First-principles data

ScGaHfO5 (P2/m)
functional: r2SCAN
density: 6.09 g/cm³
energy above competing phases: 28 meV/atom
cohesive energy: 6.68 eV/atom